compound  theory  remark  result
Pa-3 SrN2O6(100) on Fm-3m NaCl(100)  r²SCAN+rVV10 with HSE06 band edges  -  barrier height for holes going from SrN2O6 to NaCl -2.05 eV; barrier height for electrons going from NaCl to SrN2O6 -2.96 eV
hexagonal GaS(0001)/hexagonal MoSe2(0001) heterostructure  r²SCAN+rVV10 with HSE06 band edges  -  barrier height for holes going from GaS to MoSe2 -0.757 eV; barrier height for electrons going from MoSe2 to GaS 0.119 eV
hexagonal GaN(0001)A/hexagonal GaS(0001) heterostructure, lattice match 2  r²SCAN+rVV10 with HSE06 band edges  -  barrier height for holes going from GaN to GaS -1.81 eV; barrier height for electrons going from GaS to GaN -0.885 eV
tetragonal Ca4Sb2O(001)/cubic SrTe(100) heterostructure  r²SCAN+rVV10 with HSE06 band edges  -  barrier height for holes going from Ca4Sb2O to SrTe 0.713 eV; barrier height for electrons going from SrTe to Ca4Sb2O -0.120 eV
cubic K2PdCl6(111)/hexagonal MoSe2(0001) heterostructure  r²SCAN+rVV10 with HSE06 band edges  -  barrier height for holes going from K2PdCl6 to MoSe2 -1.62 eV; barrier height for electrons going from MoSe2 to K2PdCl6 -0.885 eV
hexagonal CdSe(11-20)/rhombohedral MgCN2(11-20) heterostructure  r²SCAN+rVV10 with HSE06 band edges  -  barrier height for holes going from CdSe to MgCN2 0.547 eV; barrier height for electrons going from MgCN2 to CdSe -3.02 eV
R-3m TlSbTe2(10-14) on Pm-3m CsPbCl3(110)  r²SCAN+rVV10 with HSE06 band edges  -  barrier height for holes going from TlSbTe2 to CsPbCl3 0.713 eV; barrier height for electrons going from CsPbCl3 to TlSbTe2 -0.728 eV
I-42d AgAlS2(103) on I-42d CuGaSe2(103)  r²SCAN+rVV10 with HSE06 band edges  -  barrier height for holes going from AgAlS2 to CuGaSe2 -1.28 eV; barrier height for electrons going from CuGaSe2 to AgAlS2 0.550 eV
GaSe(0001) [P6_3/mmc]/trigonal HfS2(0001) heterostructure  r²SCAN+rVV10 with HSE06 band edges  -  barrier height for holes going from GaSe to HfS2 1.42 eV; barrier height for electrons going from HfS2 to GaSe 1.37 eV
tetragonal AgInS2(110)/half-Heusler ThNiSn(110) heterostructure  r²SCAN+rVV10 with HSE06 band edges  -  barrier height for holes going from AgInS2 to ThNiSn -0.956 eV; barrier height for electrons going from ThNiSn to AgInS2 0.265 eV
Pm-3m BaSnO3(100) on Fd-3m MgAl2O4(100)  r²SCAN+rVV10 with HSE06 band edges  -  barrier height for holes going from BaSnO3 to MgAl2O4 1.15 eV; barrier height for electrons going from MgAl2O4 to BaSnO3 -3.53 eV
orthorhombic perovskite KNbO3(010)/cubic Si(110) heterostructure, lattice match 2  r²SCAN+rVV10 with HSE06 band edges  -  barrier height for holes going from KNbO3 to Si -3.10 eV; barrier height for electrons going from Si to KNbO3 -0.924 eV
hexagonal WSe2(0001)/hexagonal SrAgP(0001) heterostructure  r²SCAN+rVV10 with HSE06 band edges  -  barrier height for holes going from WSe2 to SrAgP -1.28 eV; barrier height for electrons going from SrAgP to WSe2 -0.808 eV
Fd-3m MgIn2S4(100) on I41/a CaMoO4(001)  r²SCAN+rVV10 with HSE06 band edges  -  barrier height for holes going from MgIn2S4 to CaMoO4 1.45 eV; barrier height for electrons going from CaMoO4 to MgIn2S4 -0.640 eV
cubic K2Se(111)/tetragonal BaTe3(101) heterostructure  r²SCAN+rVV10 with HSE06 band edges  -  barrier height for holes going from K2Se to BaTe3 -0.429 eV; barrier height for electrons going from BaTe3 to K2Se 1.15 eV
orthorhombic SrGd2O4(001)/orthorhombic perovskite BaTiO3(010) heterostructure  r²SCAN+rVV10 with HSE06 band edges  4f levels left out  barrier height for holes going from SrGd2O4 to BaTiO3 0.658 eV; barrier height for electrons going from BaTiO3 to SrGd2O4 2.23 eV